Calculated properties

When triclinic B2Fe2O5 [P-1, No. 2] is calculated with r2SCAN+U, the closest B–O contact distance is 1.34 angstrom and the closest Fe–O contact distance is 2.01 angstrom.

When monoclinic CaCl6Fe2 [C2/m, No. 12] is calculated with r2SCAN+U+rVV10, the closest Fe–Cl contact distance is 2.48 angstrom and the closest Ca–Cl contact distance is 2.70 angstrom.

When monoclinic S7Sc5 [C2/m, No. 12] is calculated with r2SCAN meta-GGA, the closest Sc–S contact distance is 2.52 angstrom.

We ran r2SCAN meta-GGA on YAP (AlO3Y) and found that its closest Al–O contact distance is 1.90 angstrom and its closest Y–O contact distance is 2.25 angstrom.

When SmAgAs2 [P4/nmm] is calculated with r2SCAN meta-GGA, the closest Ag–As contact distance is 2.76 angstrom, the As–As nearest-neighbor distance is 2.83 angstrom and the closest Sm–As contact distance is 3.00 angstrom.

We ran r2SCAN meta-GGA on orthorhombic GeN2Ti4 [Cmcm, No. 63] and found that its closest Ti–N contact distance is 2.06 angstrom and its closest Ti–Ge contact distance is 2.52 angstrom.

When W3MoS8 [P-6m2] is calculated with r2SCAN+rVV10, the closest Mo–S contact distance is 2.40 angstrom and the closest W–S contact distance is 2.41 angstrom.

When orthorhombic FeHfP [Pnma, No. 62] is calculated with r2SCAN meta-GGA, the closest Fe–P contact distance is 2.36 angstrom and the closest Hf–P contact distance is 2.63 angstrom.